Compound, Symmetry, Case, Method, Remark, Calculated band-gap energy [eV], lab value
Hf4InC2Se, #187, -, hybrid DFT (HSE06), -, 0.00, -
Ga2AlAs3, #156, -, hybrid DFT (HSE06), -, 1.67, -
Cu2InGaTe2Se2, #1, -, HISS, -, 1.61, -
Ir5Ni, P4/mmm, -2% biaxial strain in the (110) plane, hybrid DFT (HSE06), -, 0.00, -
Na2TaBiO6, R3, -, DD-r2SCANH, -, 3.31, -
BeMgCd2Te4, #111, "+1.6% (001) biaxial strain, out-of-plane dimension fixed", GLLB-SC, -, 2.43, -
CrMn2Pt, #123, -, hybrid DFT (HSE06), doubtful, 0.00, -
CoNiCuSn2, #156, "+2% (11-20) biaxial strain, out-of-plane dimension fixed", vdW-DF-cx, -, 0.00, -
Mg2Y6Ga3Si, #107, -0.8% (001) biaxial strain, DFT (PBEsol), -, 0.00, -
Rb2LiSbCl6, #225, -, hybrid DFT (HSE06), -, 3.77, -
W3Rh5, #38, -, HSE12, -, 0.00, -
RbNaMgO2, #15, +3% (001) biaxial strain, GW (G0W0 from HSE06), -, 5.22, -
rubidium niobate, #99, -, hybrid DFT (HSE06), -, 3.10, -
Cr3WSb8, P422, -, optPBE-vdW, -, 0.00, -
FeRh2In, #123, "-4.5% [100] uniaxial strain, lateral dimensions fixed", hybrid DFT (HSE06), -, 0.00, -
Sc2RuPt, #123, +2% (100) biaxial strain, hybrid DFT (HSE06), -, 0.00, -
CdHgZnTe3, Imm2, -, DFT-LDA, -, 0.32, -
ScWN3, #11, -, WC, -, 1.09, -
GaAlAsSb, #156, 8 GPa, hybrid DFT (HSE06), -, 1.09, -
copper gallium sulfide, #9, -, DFT-LDA, -, 0.82, CuGaS2 (I-42d): band gap = 2.49 eV
In2ScAlAs4, R3m, on the lattice of In2GaAlAs4, DFT-LDA, -, 0.87, -
Tl2AgIrCl6, #164, at the lattice parameters of Cs2AgIrCl6, M06-HF, -, 8.97, -
ordered InP0.5As0.5, #160, +3% (0001) biaxial strain, SCAN0, "doubtful: the step to a band edge, which was taken from another method's bands, may not hold here", 0.97, -
TaVW2, Imm2, on the lattice of TaNbW2, rev-vdW-DF2, -, 0.00, -